Calculated properties

Calculations on the reaction W((CH3)3CN)(N(CH3)2)2* → W(N(CH3)2)2* + (CH3)3CN* on W(110) with harmonic transition-state theory on optB88-vdW//rev-vdW-DF2 (remark: the same calculation in rev-vdW-DF2 missed its lab check on barriers) yield a log10 of the forward rate constant in s⁻¹ at 200 °C of 1.3, a log10 of the forward rate constant in s⁻¹ at 300 °C of 3.2, a log10 of the forward rate constant in s⁻¹ at 400 °C of 4.5 and a log₁₀(k_−1/s⁻¹), reverse step, per site with θ = 1 for each reacting adsorbate, T = 300 °C of -7.6.
Calculations on COOH(a) → CO2(a) + H(a) on the Cu(111) facet with harmonic transition-state theory on r2SCAN+rVV10//rev-vdW-DF2 (remark: the same calculation in rev-vdW-DF2 missed its lab check on barriers) yield a log10 of the forward rate constant in s⁻¹ at 200 °C of 1.5, a log10 of the forward rate constant in s⁻¹ at 300 °C of 3.6, a log10 of the forward rate constant in s⁻¹ at 400 °C of 5.1 and a log₁₀(k_−1/s⁻¹), reverse step, per site with θ = 1 for each reacting adsorbate, T = 300 °C of -2.9.
Calculations on N2H4* → NH2NH* + H* on Mo(110) already carrying 8.9 × 10¹⁴ Cl adatoms/cm² (1.12 nm² cell) with harmonic transition-state theory on optB88-vdW//rev-vdW-DF2 (remark: the same calculation in rev-vdW-DF2 missed its lab check on clean surfaces' barriers; the layer rearranges into a higher form than its reference, and a lower one may exist; the barrier may be too high, as the path starts above the reactants' lowest state) yield a log10 of the forward rate constant in s⁻¹ at 200 °C of 2.7, a log10 of the forward rate constant in s⁻¹ at 300 °C of 4.5, a log10 of the forward rate constant in s⁻¹ at 400 °C of 5.9 and a log₁₀(k_−1/s⁻¹), reverse step, per site with θ = 1 for each reacting adsorbate, T = 300 °C of 0.1.
With harmonic transition-state theory on r2SCAN+rVV10//rev-vdW-DF2, we obtain for BNB(a) → BN(a) + B(a) on the Ru(0001) facet (remark: the same calculation in rev-vdW-DF2 missed its lab check on barriers) a log10 of the forward rate constant in s⁻¹ at 200 °C of -4.5, a log10 of the forward rate constant in s⁻¹ at 300 °C of -1.4, a log10 of the forward rate constant in s⁻¹ at 400 °C of 0.7 and a log₁₀(k_−1/s⁻¹), reverse step, per site with θ = 1 for each reacting adsorbate, T = 300 °C of 3.3.